DFT-r2SCAN gives Sc3Sb2Se (010) (space group Immm) (outermost layer Sc3Sb2Se, subsurface Sc3Sb2Se) a tensile surface stress averaged over directions of 1.4 N/m.